First-principles data

We ran optB88-vdW on a neutral missing arsenic atom (v_{As}) (site 1 of 2) in monoclinic CdHg4As2I4 (P21) (periodic cell with 44 atoms) and found that its theoretical largest eigenvalue gap in the neighborhood of the Fermi level is 0.963 eV and its theoretical energy separation between the highest filled and lowest empty states is 0.000 eV.